First-principles data

loss of one H atom from adsorbed Rh(CH₂CHCH₂)₃ to the Rh(111) surface, leaving Rh(CH₂CHCH₂)₂(CH₂CHCH)* and H*, at a hydrogen precoverage of 12.7 atoms per nm², 1.57 nm² cell / harmonic transition-state theory on RPBE//rev-vdW-DF2 (remark: any barrier to entering the layer is left out; may be too fast, as any rise to the separated fragments isn't counted) / log10 of the reaction probability per collision from the gas (300 °C, if the layer doesn't block it) -13.5